DFT results

HSE06 predicts that ZnInAlS₄ (space group I4̄) has a computed smallest valence-to-conduction band separation at the same k-point of 3.29 eV and a computed band gap with SOC of 3.27 eV.